1. Rb2CaZnF6 (Fm-3m): r2SCAN me* 0.50 m0
2. RbY2TlS4 (P-6m2): r2SCAN me* 0.85 m0
3. Ga2BAlN3P (Pm): PBEsol+D3(BJ) me* 0.24 m0
4. NbGaO4 (I-4m2): SCAN+rVV10 (remark: doubtful) me* 0.56 m0
5. ScBaLiAs2 (I-4m2): LDA me* 0.29 m0
6. Ca2SrSe3 (P-3m1): PBEsol me* 0.37 m0
7. MgSiPAs (I212121): r2SCAN+D3(BJ) me* 0.34 m0
8. RbKCa2P2 (P4mm): PBEsol me* 0.29 m0